First-principles data

r2SCAN meta-GGA run on cubic Y2O3 (Ia-3), N on O's site next to Si on Y's site, charge +2, on the Y site with 6 O at 2.25 to 2.33 Å, atom: N with 1 O at 1.60 Å, 1 Si at 1.74 Å and 2 Y at 2.41 to 3.05 Å, part of the defect finished: ground-state q_Bader(N) = -1.27 e
HSE06 ΔSCF on r2SCAN geometries run on α-gallium mononitride, Sc replacing Ga adjacent to O replacing N, charge +1, atom: N with 3 Ga at 1.94 to 1.95 Å and 1 Sc at 2.06 Å, 2.1 Å from the defect (remark: such values missed their lab check) finished: N 1s XPS chemical shift relative to the defect-free host = 0.07 eV
harmonic transition-state theory on rev-vdW-DF2 run on reaction SiF* → F* + Si* on Si-terminated ZrSi2(021) (axes c < a < b) (remark: this method missed its lab check on barriers) finished: base-10 logarithm of the forward reaction rate constant in s⁻¹ at 200 °C = 1.3, base-10 logarithm of the forward reaction rate constant in s⁻¹ at 300 °C = 3.3, base-10 logarithm of the forward reaction rate constant in s⁻¹ at 400 °C = 4.7, lg(k_rev/s⁻¹) at 300 °C, site-normalised, unit coverages = 3.6
PBEsol on rescaled r2SCAN geometries run on titanium(III) nitride (No. 225), cleavage along a (100) plane doped with B at N sites, 2.79 B per nm² or 1 per 4 primitive cells of the plane, neutral cell, cut between atomic planes 2.12 Å apart, with Ti and N outermost on both sides (remark: not checked against measurements) finished: change in work of separation per B solute atom vs. the undoped crystal, without surface relaxation = 0.21 eV, maximum traction under rigid separation (estimated at the r2SCAN peak-traction opening) = 33.0 GPa, relative change in cohesive strength vs. the pure crystal (estimated at the r2SCAN peak-stress separation) = -1.5 %
DFT (PBEsol) run on a single Zr adatom on Ti(0001) (remark: the same calculation in r2SCAN+rVV10 missed its lab check on metal adatoms; the program warned about an electronic state) finished: adatom adsorption energy E_ads (gas-phase atom as zero, negative if bound) = -6.108 eV
HSE06 hybrid DFT run on rhombohedral Bi2Te3 (R-3m), Be on Bi's site (remark: this method missed its lab check) finished: highest stable defect charge state = 0.00 e, q_min (lowest stable charge state) = -1 e
rev-vdW-DF2//r2SCAN+rVV10 run on hydroxylated β-Ga2O3(010), with 5.8 terminal OH and 5.8 bridging OH per nm², reaction O-H* + O-GaCl2* → (O)2GaCl* + HCl (later ligand exchange; following O-H* + GaCl3 → O-GaCl2* + HCl; the grafted Ga is bonded to one O and two OH of the surface), 1.37 nm² cell (remark: not checked against measurements) finished: energy change of reaction, final state = separated products = 1.54 eV, ΔE_rxn (separated products, best site found) = 1.51 eV, reaction energy with products still adsorbed = 1.20 eV, energy required to desorb the gaseous product = 0.35 eV
r2SCAN+rVV10 run on W(110) with no preadsorbed species, band of the rock of CH3 bonded to Si and W (the lower in wavenumber of 2 such; 3 modes per cell) at the reacting site after the step SiMe3(NMe2) → SiMe3* + NMe2*, 1.1 nm² cell (remark: such values missed their lab check in r2SCAN+rVV10; the product may have lower forms) finished: harmonic wavenumber of the lowest mode in the band = 718 cm⁻¹, upper end of the band's harmonic frequency range = 769 cm⁻¹
transition-state theory on r2SCAN+rVV10 run on a-TiSi2O6, one Cl2 molecule, at one cell's bottleneck, in a ring of 2 Ti, 4 Si and 6 O atoms, centred 2.27 Å from the nearest atom of the undisturbed glass, closest contact Cl to O 2.69 Å (remark: not checked against measurements; a learned potential made the glass; bonds of the glass change; may hold only below about 10^3 Pa; for the intact gas, which may also react with the glass; uncertain by an order of magnitude or more; a real film may be far more permeable) finished: log10 P at 25 °C for that cell (dilute-gas permeability P in mol/(m·s·Pa)) = -41.1
binary-encounter-Bethe (BEB) theory on G0W0 levels//ωB97X-D3(BJ) run on gaseous AsHBr, name: bromohydridoarsenic (remark: this method missed its lab check) finished: peak electron-impact TICS = 9.08 Å²
HSE06 on r2SCAN geometries run on amorphous Ga-Zn oxide (Ga:Zn = 1:5), O atom (bonded to 1 Ga and 2 Zn; 1.69 Å from the defect) at interstitial H (charge -1; as a hydroxyl; nearest metals Zn at 2.3 Å, Zn at 2.4 Å, Zn at 2.6 Å, Ga at 2.6 Å and Zn at 2.6 Å) (remark: such values missed their lab check; a learned potential made the glass; metals trap two of the electrons, and in HSE06 such forms are almost never as stable as charge +1; includes a lasting rearrangement of the glass) finished: ¹⁷O quadrupolar coupling constant C_Q = 4.03 MHz
PBEsol on HSE06 geometries run on ordered Hf0.5Zr0.5O2 (No. 7), Sc replacing Hf, polar orthorhombic phase, Hf and Zr in alternate (001) planes, charge 0, spin 1/2, about C1 symmetry, nucleus: O with 2 Zr at 2.04 to 2.14 Å and 1 Hf at 2.15 Å, 2.77 Å from the atom with the most spin (remark: a lower, rearranged state exists) finished: a_iso(¹⁷O) = -3.38 MHz, ¹⁷O dipolar hyperfine coupling T (A∥ = a_iso + 2T) = -4.64 MHz, ¹⁷O CQ = 1.86 MHz, net unpaired spin inside the atomic Voronoi polyhedron = 0.028 electrons
PBEsol on rescaled r2SCAN geometries run on IrSi (Pnma), S migration by the interstitial mechanism, on the way S takes a site of Si and pushes that atom out (remark: not checked against measurements) finished: activation energy for migration in the (100) plane neglecting zero-point energy = 1.67 eV, diffusion barrier in the (100) plane with r2SCAN zero-point correction = 1.63 eV
rev-vdW-DF2 run on a single Ti adatom on monolayer WSe2 (remark: the same calculation in r2SCAN+rVV10 missed its lab check on barriers; a closer site of lower spin may have been missed) finished: surface migration energy by the hopping mechanism, easiest direction = 0.403 eV
r2SCAN+rVV10//rev-vdW-DF2 run on elementary reaction *Al(Me-amd)(C2H5)2 → *Al(Me-amd)(C2H5) + *C2H5 on RuAl(110) (Al/Ru termination), Me-amd: N,N'-dimethylacetamidinate (remark: this method puts whole depositions too far uphill; the slab's lower magnetic state isn't used) finished: reaction energy relative to isolated adsorbed species, without coadsorbate interactions = -0.38 eV
r2SCAN on HSE06 geometries run on wurtzite AlN (P63mc), Be on Al's site next to Ca on Al's site, charge -1, spin 1/2, about C1 symmetry, nucleus: Al with 4 N at 1.86 to 1.90 Å, 1.9 Å from the atom with the most spin (remark: the isotropic part lacks core polarization) finished: isotropic ²⁷Al HFCC = -27.5 MHz, b(²⁷Al) = (A∥ − A_iso)/2 = 0.52 MHz
LAK on r2SCAN geometries run on amorphous phase of In-Ga-Zn-O with 2:1:2 cation stoichiometry, O atom (bonded to 1 In, 1 Ga and 1 Zn; 3.12 Å from the defect) at interstitial H (charge -1; as a hydroxyl; nearest metals Zn at 2.5 Å, In at 2.8 Å, In at 3.0 Å, In at 3.1 Å and Zn at 3.2 Å) (remark: such values missed their lab check; a learned potential made the glass; metals trap two of the electrons, and in HSE06 such forms are almost never as stable as charge +1) finished: ¹⁷O quadrupolar coupling constant C_Q = 4.16 MHz
HISS run on O_i point defect near the interface of a-Al2O3 on a-In3GaZn2O8, 3.6 Å into the amorphous Al2O3 from interface 1, bonded to 1 Al + 1 In + 1 O at charge +1, bonded to 3 Al at charge -2 (remark: one site in one model; a metastable level in HSE06; not converged with the cell's size; the same calculation in HSE06 missed its lab check) finished: thermodynamic transition level ε(0/-1) relative to the valence band maximum of amorphous In3GaZn2O8 = 2.38 eV, thermodynamic transition level ε(-1/-2) relative to the valence band maximum of amorphous In3GaZn2O8 = 2.18 eV
HSE06 on r2SCAN geometries run on Mg-doped BP (F-43m, 6.7×10²⁰ cm⁻³, 1.56% of B sites substituted), periodic array of neutral dopants, at the undoped r2SCAN lattice, no spin-orbit coupling (remark: not checked against measurements; its carriers are neither clearly free nor bound; the valence band edge is ill-defined) finished: valence band edge shift due to doping (lowest split component) = -0.406 eV, spectral weight carried by the lowest component of the split valence band maximum = 37 %, doping shift ΔEv of the second-lowest-energy component of the split VB edge = 0.323 eV, spectral weight carried by the second-lowest component of the split valence band maximum = 61 %
rev-vdW-DF2 run on reaction Cu(hfac)(cod)(g) + 3 Al(C2H5)3(g) → CuAl2(s) + Al(C2H5)2(hfac)(g) + cod(g) + 7 C2H4(g) + 7/2 H2(g), cod: 1,5-cyclooctadiene, hfac: hexafluoroacetylacetonate (remark: this method missed its lab check, putting depositions too far uphill) finished: ΔE_rxn (electronic) = 3.72 eV, reaction free energy at 200 °C with each gas at 1 bar = -2.43 eV, reaction free energy at 300 °C with each gas at 1 bar = -3.51 eV, reaction free energy at 400 °C with each gas at 1 bar = -4.57 eV
HSE06 hybrid DFT run on corundum (aluminium oxide), Ir replacing Al, charge -3, spin 1/2, about C1 symmetry, nucleus: Al with 3 O at 1.79 to 1.81 Å, 2.34 Å from the atom with the most spin (remark: this charge is never the stable one; the isotropic part lacks core polarization) finished: isotropic ²⁷Al HFCC = -12.3 MHz, b(²⁷Al) = (A∥ − A_iso)/2 = 0.48 MHz
DD-r2SCAN run on diamond cubic Si (Fd-3m), Bi on Si's site next to Te on Si's site, net spin 0 μB at charge +3 and 1 μB at charge +2 (remark: one charge is never the lowest (negative U); the pair isn't bound at some charges; such values missed their lab check) finished: emission FWHM at 0 K for electron capture in charge state +3 = 0.06 eV
HSE06 on r2SCAN geometries run on GaP (F-43m), Si on P's site at the P core of the 30° Shockley partial, Burgers vector 1/6⟨112⟩, line along ⟨110⟩, glide plane (111), core structure: glide set, with its core atoms paired along the line, one defect per 15.4 Å of line (remark: the same calculation in r2SCAN missed its lab check in Si; includes the potential of a charged line, which depends on the cell) finished: binding energy to the dislocation (positive = attractive) at a Fermi level 0.36 eV above the VBM = 0.86 eV, binding energy to the dislocation (positive = attractive) at a Fermi level 1.34 eV above the VBM = 0.86 eV
HSE06 on r2SCAN geometries run on amorphous phase of In-Ga-Zn-O with 4:2:3 cation stoichiometry, Zn atom (bonded to 5 O; 3.86 Å from the defect) at an O vacancy holding one H (charge -1; as H on metal; the missing O was bonded to 1 In, 1 Ga and 2 Zn; nearest metals Ga at 1.7 Å, Zn at 1.9 Å, Zn at 1.9 Å, In at 2.6 Å and Ga at 3.2 Å) (remark: such values missed their lab check; a learned potential made the glass; metals trap two of the electrons, and in HSE06 such forms are almost never as stable as charge +1; the sign means little, as η is near 1) finished: QCC C_Q for Zn-67 = 8.1 MHz
DFT (PBEsol) run on Co replacing Mo at the (114)[1-10] STGB in C11b MoSi2, one solute atom per 0.81 nm² (remark: not checked against measurements; the fracture surfaces are metastable) finished: ΔW_sep per solute atom (Rice-Wang), solute at the most stable site of either fracture surface, negative for embrittlement = -1.19 eV
LAK on r2SCAN geometries run on amorphous In-Zn oxide (In:Zn = 1:5), O atom (neighbours Zn at 1.94 Å (which has 4 O), Zn at 1.98 Å (4 O), Zn at 2.02 Å (3 O), Zn at 2.07 Å (4 O); 2.95 Å from the defect) at an O vacancy holding one H (charge +1; as H on metal; the missing O was bonded to 1 In and 3 Zn; nearest metals Zn at 2.0 Å, Zn at 2.2 Å, In at 2.6 Å, Zn at 2.7 Å and Zn at 3.2 Å) (remark: such values missed their lab check; a learned potential made the glass) finished: ¹⁷O quadrupolar coupling constant C_Q = -1.67 MHz, asymmetry parameter η of the electric field gradient tensor = 0.25
DFT-LDA run on Zn0.67Mg0.33O, layered hexagonal, buckling suppressed by constraint, Ca dopant on 4.17% of cation sites, stress-free, one quasi-random Zn30Mg16Ca2O48 cell (remark: not checked against measurements) finished: lattice parameter a = 3.427 Å, c = 4.314 Å
HSE06 hybrid DFT run on ZrSiO4 (I41/amd), C on O's site next to a vacancy of O, in the lowest form on its migration path (remark: not checked against measurements) finished: minimum principal component of the elastic dipole tensor, charge state -2, Fermi level at the valence band maximum (positive for expansion) = 6.9 eV, elastic dipole P_mid (intermediate eigenvalue, positive for outward expansion of the crystal), charge -2, EF = VBM = 8.1 eV, largest principal elastic dipole component, q = -2, Fermi level referenced to and set at the VBM (positive sign for lattice dilation) = 9.3 eV
LAK ΔSCF on r2SCAN geometries run on a-In-Ga-O (cation ratio In:Ga = 1:2), Ga atom (neighbours O at 1.85, 1.87, 1.93 and 2.02 Å; H at 1.72 Å; nearest metal Ga at 2.89 Å; 1.72 Å from the defect) at interstitial H (charge -1; as H on metal; nearest metals Ga at 1.7 Å, In at 1.9 Å, Ga at 3.0 Å, Ga at 3.3 Å and In at 3.3 Å) (remark: not checked against measurements; a learned potential made the glass; usually not the lowest form at this charge; without the cell's charged background, about 0.2 eV higher per unit of positive charge) finished: gallium 2p core-level binding energy minus its mean value in the film without defects = -0.06 eV
PBEsol on HSE06 geometries run on amorphous HfO2 on an amorphous In3GaZn2O8 substrate, O vacancy (charge +2; 0.1 Å into the amorphous HfO2 from the interface; nearest its centre are O at 1.0 Å, Hf at 2.2 Å and Hf at 2.3 Å) in a stack (remark: atoms' shifts narrowly missed their lab check; one small model of the interface; includes a wider rearrangement of the stack; atoms move off their sites) finished: defect-induced initial-state O 1s binding-energy shift for one atom 2.8 Å from the defect center (lower-valued of 2 site types at that distance) = 0.31 eV, defect-induced O 1s core-level binding energy shift (initial-state approximation, single atom at 2.8 Å from the defect centre, higher-valued of 2 groups there) = 0.78 eV, initial-state O 1s XPS shift produced by the defect at a single atomic site 3.1 Å from its center = 0.11 eV, initial-state O 1s XPS shift produced by the defect at a single atomic site 3.2 Å from its center = 0.29 eV, mean defect-induced chemical shift of the oxygen 1s binding energy (initial state, 2 atoms, lower-valued of 2 environments at 3.4 Å from the defect centre) = 0.10 eV, defect-induced O 1s core-level binding energy shift (initial-state approximation, single atom at 3.4 Å from the defect centre, higher-valued of 2 groups there) = 0.58 eV
r2SCAN meta-GGA run on an extra Pd atom in amorphous Ti38B25N37, relaxed from the largest voids, mean over sites (remark: this method missed its lab check; a learned potential made the glass; other atoms move most in some hops; single hops understate the barrier to diffusion) finished: lowest single-hop migration barrier = 1.07 eV, saddle-point energy of the lowest-barrier hop relative to bulk Pd = 1.83 eV
r2SCAN meta-GGA run on ZB indium monophosphide, O replacing P adjacent to C replacing P, charge 0, Cs symmetry, local vibrational mode: the 5th highest of 6 (remark: the structure may be metastable in r2SCAN) finished: ν_harm = 387 cm⁻¹, harmonic vibrational frequency with ¹⁸O substituted for ¹⁶O at the defect O atom = 367 cm⁻¹